First-principles data

Calculations on Ru substituting on the Si sublattice at the symmetric Σ9 (221)[1-10] tilt grain boundary in C1 (fluorite) CoSi2 (solute concentration at the boundary of 1 atom/1.27 nm²) with RPBE (remark: not checked against measurements) yield a Δ(2γ_int) per solute atom in the Rice-Wang model, solute at its most stable site on either fracture surface (negative = embrittling) of 0.36 eV.